Computed values

compound	symmetry	system	functional	remark	result
CaF2-type nickel disilicide	-	single platinum impurity atom	r2SCAN	it replaces Si; with a chemical potential of -0.1 eV for the replaced atom	heat of solution from its element -1.40 eV
Sr4Pd5P5	Cmcm	(010) surface, ending in Pd over P	r2SCAN	-	surface energy 0.95 J/m²
tetragonal CaMn₂P₂	I4/mmm, no. 139	(001)-oriented surface, top layer half a plane of Ca, then P, from the bulk band edges	HSE06	-	electron affinity 1.48 eV
α-quartz germanium oxide	P3₁21, no. 152	Si substitutional on Ge (Si_{Ge})	HSE06	-	net spin moment (charge 0) 0 μB